Calculations on Ru2Mo (P-6m2) with PET-OMAD-S (machine-learned potential) yield a formation energy of 0.0 eV per atom.
Calculations on LaBa2O3F (P4/nmm) with GGA-PBEsol yield a lowest optical phonon at the zone centre (negative if imaginary) of -111.9 cm⁻¹, a mean electronic relative permittivity of 3.831, a long-wavelength refractive index (mean over directions) of 1.957 and a birefringence (extraordinary less ordinary index) of -0.034.
With PET-OMat-S (machine-learned potential), we obtain for InZnPdTi (F-43m) a volume of 17 Å³ per atom.
Calculations on Cd2ZnSTe2 (Imm2) with TASK yield a calculated smallest direct gap of 1.843 eV.
With r2SCAN+D3(BJ), we obtain for D022 TiAl3 (I4/mmm) a volume of 15 Å³ per atom.
With GGA-PBEsol, we obtain for CdPtW (P4/nmm) (ε_biax = -3% in the (001) plane) a density of states within about 0.2 eV of the Fermi level of 0.397 states/eV per atom, an energy relative to the unstrained cell of 38.87 meV/atom and a mean in-plane stress, positive in tension of -13.09 GPa.
Calculations on pyrite-type zinc peroxide (+1% (110) biaxial strain, out-of-plane dimension fixed) with r²SCAN yield a mean distance to the nearest neighbour of 1.693 Å, a shortest distance from O to its first shell of neighbours of 1.485 Å and a longest distance from O to its first shell of neighbours of 1.485 Å.
With MACE-MPA-0 (machine-learned potential), we obtain for Ge4SnSi2C (Pm) (remark: doubtful: it relaxed to a cell whose proportions differ from the given one's by over 8%) a formation energy of 0.3 eV per atom.
With GGA-PBEsol, we obtain for Al3As2Sb (P31m) a transverse speed of sound in a polycrystal of 2.938 km/s and an elastic Debye temperature of 333.6 K.
Calculations on MnPtBr6 (R-3) with r²SCAN yield a volume of 26 Å³ per atom.
With r²SCAN, we obtain for ordered BeSn0.5Ge0.5P2 (I-4) (ε_biax = -1.5% in the (001) plane) (remark: without LO-TO splitting) a highest zone-center phonon frequency of 611 cm⁻¹.
Calculations on Ba2LaAsO6 (C2/m) with r2SCAN+D3(BJ)-ATM yield a static dielectric constant of 23.